DFT results

crystal & space group & functional & result \\
\hline
HfNb2B6 & P6/mmm & r2SCAN & mean Bader atomic volume of hafnium 11.0 Å3; mean Bader atomic volume of niobium 11.7 Å3; mean Bader atomic volume of boron 8.4 Å3 \\
Mg$_2$Pd$_2$Zn$_3$ & C2/m, No. 12 & r2SCAN & mean Bader atomic volume of magnesium 5.9 Å3; mean Bader atomic volume of palladium 24.4 Å3; mean Bader atomic volume of zinc 15.3 Å3 \\
Sc$_2$ZrZn & P4/mmm, No. 123 & r2SCAN & mean Bader atomic volume of scandium 13.7 Å3; mean Bader atomic volume of zirconium 31.6 Å3; mean Bader atomic volume of zinc 25.9 Å3 \\
Rb$_2$PtH$_2$ & R-3m, No. 166 & r2SCAN+rVV10 & mean Bader atomic volume of rubidium 30.2 Å3; mean Bader atomic volume of platinum 38.9 Å3; mean Bader atomic volume of hydrogen 12.4 Å3 \\